DFT results

HISS gives a regular Si-Si bond with added 2 H near the interface of SiO2 on Si(001) (0.2 Å into the amorphous SiO2 from interface 2) (remark: one site in one model; a metastable level in HSE06; the passivant doesn't stay bonded at the defect; the defect moves or rebonds away from this site; the same calculation in HSE06 missed its lab check) a defect level (+2/+1) above EV of silicon of 0.15 eV.
r2SCAN meta-GGA predicts that interstitial H near the interface of HfO2/SiO2 on Si(001) (0.2 Å into the amorphous SiO2 from interface 1, the upper (001) face of Si against SiO2, bonded to 2 Si at charge +1, bonded to 1 Si at charge -1) (remark: one site in one model; a metastable level in HSE06; the same calculation in HSE06 missed its lab check) has a defect level (0/-1) above EV of silicon of 0.43 eV.